First-principles data

amorphous InGaZnO4 (cooled at 270 K/ps), O atom (bonded to 2 In and 1 Ga; 3.17 Å from the defect) at an O vacancy holding one H (charge -1; as H on metal; the missing O was bonded to 2 In and 1 Ga; nearest metals In at 1.8 Å, Ga at 2.1 Å, In at 2.4 Å, In at 3.5 Å and Ga at 3.5 Å) / HSE06 on r2SCAN geometries (remark: such values missed their lab check; a learned potential made the glass; it may ionize in a larger cell; metals trap two of the electrons, and in HSE06 such forms are almost never as stable as charge +1) / quadrupole coupling C_Q of ¹⁷O: 4.84 MHz